Computed values

With PBEsol on r²SCAN geometries, we obtain for S_Rh at the (111) CTB in rhodium metal (Fm-3m) (remark: not checked against measurements; a lower structure may be missing) a segregation energy (on the site nearest the fault plane, negative if bound) of -0.104 eV.
Calculations on interstitial Cu atom at an intrinsic stacking fault (ISF) on (111) in gallium antimonide (F-43m) (defect charge of +1) with PBEsol on r²SCAN geometries (remark: not checked against measurements) yield a segregation energy (on the lowest site in the fault, negative if bound, from the side of the polar fault on which the guest's energy is lower) of -0.092 eV.
Calculations on C substituting for P at an intrinsic stacking fault (ISF) on (111) in indium phosphide (F-43m) (defect charge of -1) with HSE06 on r²SCAN geometries (VASP) (remark: not checked against measurements; uncertain by about 0.005 eV from the potential step across the fault) yield a segregation energy (on the site nearest the fault plane, negative if bound, from the side of the polar fault on which the guest's energy is lower) of 0.029 eV and a segregation energy (on the lowest site near the fault, negative if bound, from the side of the polar fault on which the guest's energy is lower) of 0.006 eV.
With RPBE on r²SCAN geometries, we obtain for Ti_Al at the (111) CTB in scandium trialuminide (Pm-3m) (remark: not checked against measurements) a segregation energy (on the site nearest the fault plane, negative if bound) of -0.035 eV and a segregation energy (on the lowest site near the fault, negative if bound) of -0.067 eV.
Calculations on Si-site B at the (111) ESF in silicon carbide (F-43m) (defect charge of -1) with HSE06 on r²SCAN geometries (remark: not checked against measurements) yield a segregation energy (on the site nearest the fault plane, negative if bound, from the side of the polar fault on which the guest's energy is lower) of 0.113 eV and a segregation energy (on the lowest site near the fault, negative if bound, from the side of the polar fault on which the guest's energy is lower) of 0.012 eV.
Calculations on N substituting for Te at an intrinsic stacking fault (ISF) on (111) in zinc telluride (F-43m) (defect charge of -1) with PBEsol on r²SCAN geometries (remark: not checked against measurements) yield a segregation energy (on the site nearest the fault plane, negative if bound, from the side of the polar fault on which the guest's energy is lower) of 0.062 eV and a segregation energy (on the lowest site near the fault, negative if bound, from the side of the polar fault on which the guest's energy is lower) of 0.035 eV.
Calculations on Cl in place of one Ni atom 0.5 Å below the Ni/Si-terminated NiSi(111) surface (axes b < a < c, Cl relaxes off the site) with RPBE on rescaled rev-vdW-DF2 geometries (remark: the same calculation in rev-vdW-DF2 missed its lab check on pure metals; metastable, as the impurity lies lower away from the site; reference state: metastable, as a structure with a displaced host atom lies over 1 eV lower) yield a segregation energy (from the like site 4.0 Å deep, negative if this site is favored) of -4.44 eV.
With HSE06 on r²SCAN geometries (VASP), we obtain for Ge-site O at the (111) ESF in germanium (Fd-3m) (defect charge of 0) (remark: not checked against measurements) a segregation energy (on the site nearest the fault plane, negative if bound) of -0.063 eV and a segregation energy (on the lowest site near the fault, negative if bound) of -0.080 eV.
Calculations on Hf_C at the (111) CTB in carbon (Fd-3m) (defect charge of 0) with PBEsol on r²SCAN geometries (remark: not checked against measurements) yield a segregation energy (on the site nearest the fault plane, negative if bound) of -0.270 eV and a segregation energy (on the lowest site near the fault, negative if bound) of -0.637 eV.
Calculations on Te_As at the (111) CTB in gallium arsenide (F-43m) (rotation twin, q = +1) with PBEsol on rescaled r²SCAN geometries (VASP) (remark: not checked against measurements; uncertain by about 0.005 eV from the potential step across the fault) yield a segregation energy (on the site nearest the fault plane, negative if bound, from the side of the polar fault on which the guest's energy is lower) of -0.033 eV.
Calculations on Sb_Al at the (11-20) prismatic stacking fault in aluminum nitride (P63mc) (R = 1/2[1-101], q = 0) with PBEsol on r²SCAN geometries (remark: not checked against measurements) yield a segregation energy (on the site nearest the fault plane, negative if bound) of -1.429 eV.
Calculations on substitutional Mg on the Mo site at the maximum of the generalized stacking fault energy (GSFE) curve for 1/2[11-1] slip on the (112) plane in molybdenum (Im-3m) with RPBE on r²SCAN geometries (remark: not checked against measurements) yield a segregation energy (on the site nearest the fault plane, negative if bound) of -0.377 eV.
Calculations on Ni_Ta at the (112) CTB in tantalum (Im-3m) (translated along the interface relative to the ideal geometry) with PBEsol on r²SCAN geometries (remark: not checked against measurements) yield a segregation energy (on the site nearest the fault plane, negative if bound) of -0.032 eV.
With r2SCAN meta-GGA, we obtain for Cr_Ag at the (111) CTB in silver (Fm-3m) (remark: not checked against measurements) a segregation energy (on the site nearest the fault plane, negative if bound) of 0.005 eV and a segregation energy (on the lowest site near the fault, negative if bound) of 0.002 eV.
Calculations on N in place of one Ta atom 0.6 Å below the N-terminated ε-TaN(10-11) surface (N moves off-site on relaxation) with BEEF-vdW on rescaled rev-vdW-DF2 geometries (remark: the same calculation in rev-vdW-DF2 missed its lab check on pure metals; metastable, as the impurity lies over 1 eV lower away from the site; reference state: metastable, as a structure with a displaced host atom lies over 1 eV lower) yield a segregation energy (from the like site 3.7 Å deep, negative if this site is favored) of -3.91 eV.
With PBEsol on rescaled r²SCAN geometries (VASP), we obtain for Si-site Sn at the (111) ESF in silicon (Fd-3m) (defect charge of 0) (remark: not checked against measurements) a segregation energy (on the site nearest the fault plane, negative if bound) of -0.009 eV and a segregation energy (on the lowest site near the fault, negative if bound) of -0.048 eV.
Calculations on substitutional Ir on the W site at the maximum of the generalized stacking fault energy (GSFE) curve for 1/2[1-11] slip on the (110) plane in tungsten (Im-3m) with PBEsol on r²SCAN geometries (remark: not checked against measurements) yield a segregation energy (on the site nearest the fault plane, negative if bound) of -1.041 eV.
Calculations on B in place of one Ti atom 4.2 Å below the Si-terminated C49-TiSi2(021) surface (axes a < c < b, B relaxes off the site) with rev-vdW-DF2 (remark: this method missed its lab check on pure metals; the real surface would probably be partly covered by its own adatoms; metastable, as a structure with a displaced host atom lies lower; reference state: a host atom moved far off its site) yield a segregation energy (from the like site 4.5 Å deep, negative if this site is favored) of 0.26 eV.
Calculations on As substituting for In at an intrinsic stacking fault (ISF) on (111) in indium arsenide (F-43m) (defect charge of 0) with r²SCAN (VASP) (remark: not checked against measurements) yield a segregation energy (on the site nearest the fault plane, negative if bound) of -0.052 eV and a change in the fault energy per 1% of sites (of the In sites, estimated for a dilute random solution) of -0.9 mJ/m².
Calculations on tantalum on the molybdenum sublattice at the (110) stacking fault in molybdenum disilicide (I4/mmm) (1/4[1-11] translation across the fault plane) with r2SCAN meta-GGA (remark: not checked against measurements) yield a segregation energy (on the site nearest the fault plane, negative if bound) of 0.014 eV and a segregation energy (on the lowest site near the fault, negative if bound) of -0.065 eV.
Calculations on O in place of one N atom 2.1 Å below the TiN(100) surface with r²SCAN+rVV10 on rescaled rev-vdW-DF2 geometries (remark: the same calculation in rev-vdW-DF2 missed its lab check on pure metals; run without spin, though it may be magnetic; reference state: run without spin, though it may be magnetic) yield a segregation energy (from the like site 4.3 Å deep, negative if this site is favored) of 0.39 eV.
Calculations on Cd_Ru at the (10-12) CTB in ruthenium (P63/mmc) with PBEsol on r²SCAN geometries (remark: not checked against measurements; the reference site may not be converged) yield a segregation energy (on the tighter site in the fault plane, negative if bound) of 0.118 eV and a segregation energy (on the lowest site near the fault, negative if bound) of -0.635 eV.
With RPBE on r²SCAN geometries, we obtain for Mn_Nb at the (112) CTB in niobium (Im-3m) (translated along the interface relative to the ideal geometry) (remark: not checked against measurements; the reference site may not be converged; this method finds another magnetic state) a segregation energy (on the site nearest the fault plane, negative if bound) of -0.046 eV.
With RPBE on r²SCAN geometries, we obtain for Cr on Ir's site at the intrinsic stacking fault on (111) in Ir (Fm-3m) (remark: not checked against measurements; this method finds another magnetic state) a segregation energy (on the site nearest the fault plane, negative if bound) of -0.161 eV.
With PBEsol on r²SCAN geometries, we obtain for Mo_Au at the (111) CTB in gold (Fm-3m) (remark: not checked against measurements; this method finds another magnetic state) a segregation energy (on the site nearest the fault plane, negative if bound) of 0.090 eV and a segregation energy (on the lowest site near the fault, negative if bound) of 0.045 eV.
Calculations on C substituting for B at an intrinsic stacking fault (ISF) on (111) in boron nitride (F-43m) (defect charge of +1) with r2SCAN meta-GGA (remark: not checked against measurements) yield a segregation energy (on the site nearest the fault plane, negative if bound, from the side of the polar fault on which the guest's energy is lower) of 0.052 eV and a segregation energy (on the lowest site near the fault, negative if bound, from the side of the polar fault on which the guest's energy is lower) of -0.025 eV.
Calculations on Ca on Re's site at the I2 stacking fault on (0001) in Re (P63/mmc) with r2SCAN meta-GGA (remark: not checked against measurements) yield a segregation energy (on the site nearest the fault plane, negative if bound) of -0.881 eV.
Calculations on Si on N's site at the prismatic stacking fault on (11-20) in GaN (P63mc) (with a shift of 1/2[1-101], charge -1) with HSE06 on r²SCAN geometries (remark: not checked against measurements) yield a segregation energy (on the site nearest the fault plane, negative if bound) of -0.503 eV.
With PBEsol on r²SCAN geometries, we obtain for Ag on Zn's site at the intrinsic stacking fault on (111) in ZnSe (F-43m) (charge -1) (remark: not checked against measurements) a segregation energy (on the site nearest the fault plane, negative if bound, from the side of the polar fault on which the guest's energy is lower) of 0.003 eV and a segregation energy (on the lowest site near the fault, negative if bound, from the side of the polar fault on which the guest's energy is lower) of -0.005 eV.
Calculations on Ta substituting for Ti at the I2 intrinsic stacking fault on (0001) in titanium (P63/mmc) with r2SCAN meta-GGA (remark: not checked against measurements) yield a segregation energy (on the site nearest the fault plane, negative if bound) of -0.200 eV.
With HSE06 on r²SCAN geometries, we obtain for Mn on Zn's site at the I2 stacking fault on (0001) in ZnO (P63mc) (charge 0) (remark: not checked against measurements) a segregation energy (on the site nearest the fault plane, negative if bound) of -0.019 eV.
Calculations on Te substituting for As at an intrinsic stacking fault (ISF) on (111) in aluminum arsenide (F-43m) (defect charge of +1) with HSE06 on r²SCAN geometries (remark: not checked against measurements) yield a segregation energy (on the site nearest the fault plane, negative if bound, from the side of the polar fault on which the guest's energy is lower) of 0.019 eV and a segregation energy (on the lowest site near the fault, negative if bound, from the side of the polar fault on which the guest's energy is lower) of -0.005 eV.